Simulation summary

tetragonal Rb2MgMnF6 (P4/mmm), neutral rubidium self-interstitial, relative to the pure elements, supercell of 30 atoms / DFT-PBEsol (remark: not the ground state) / formation enthalpy: 5.06 eV
monoclinic MnFe8Pt2Pd (Pm), neutral iron vacancy (site 1 of 5), relative to the pure elements, supercell of 24 atoms / MACE-MPA-0 (machine-learned potential) (remark: not the ground state) / formation enthalpy: 1.38 eV
tetragonal CrNi2 (I4/mmm), neutral nickel-on-chromium antisite defect, supercell size: 27 atoms, chemical potential limit: Ni-rich / DFT-PBEsol / formation enthalpy: 0.18 eV
trigonal HfTa2Nb3C6 (P3m1), neutral tantalum vacancy (site 2 of 2), relative to the pure elements, supercell of 48 atoms / rev-vdW-DF2 (remark: doubtful: it includes the strain energy of another functional's geometry) / formation enthalpy: 4.98 eV
rhombohedral Y8As3Te4Se (R-3m), neutral yttrium self-interstitial, relative to the pure elements, supercell of 32 atoms / DFT-HSE06 (remark: doubtful: it includes the strain energy of another functional's geometry) / formation enthalpy: 4.84 eV
MgCd2S3 (Cm), neutral Mg vacancy (site 2 of 2), 36-atom cell, from the pure elements / DFT-r2SCAN / formation enthalpy: 6.45 eV
tetragonal Ti4PdS8 (I-4m2), neutral sulfur vacancy (3-fold site), relative to the pure elements, supercell of 26 atoms / optB88-vdW (remark: doubtful: it includes the strain energy of another functional's geometry) / formation enthalpy: 2.64 eV
rock-salt TaC (Fm-3m), neutral O interstitial, 32-atom cell, C-rich / optB88-vdW (remark: doubtful: it includes the strain energy of another functional's geometry) / formation enthalpy: 1.93 eV